Q: What does ωB97M-V/SMD//B3LYP-D4 give for the intermediate in the aqueous cleavage of the Ga-P bond of Ga(OH)2(H2O)-PH2 (a cluster model of GaP) by water (helped by NH3) (3 further explicit waters, etchant at 1 mol/L, hydrolysis; at this point: with the bond whole and no new group other than water on the metal)?
A: The WBI of the Ga–P bond to the leaving group is 0.38, the partial charge on the central Ga from IAO population analysis is 1.22 e and the IAO charge q(P) of the leaving atom is 0.21 e.